ZnInGaO₄ in R3m, vanadium-for-gallium substitution, ordered host, defect charge +2, carrier scattering of phonons omitted, direction-averaged; r2SCAN + T-matrix and Boltzmann transport (remark: this method missed its lab check on dopants that give free carriers; the defect's scattering is probably a little low; the real, disordered material conducts heat much less well); lattice thermal conductivity at 300 K (1e17 defects/cm³) 24.8 W/(m K); lattice thermal conductivity at 300 K (1e18 defects/cm³) 24.7 W/(m K); lattice thermal conductivity at 300 K (1e19 defects/cm³) 24.5 W/(m K); lattice thermal conductivity at 300 K (1e20 defects/cm³) 22.6 W/(m K); lattice thermal conductivity at 300 K (1e21 defects/cm³) 15.6 W/(m K)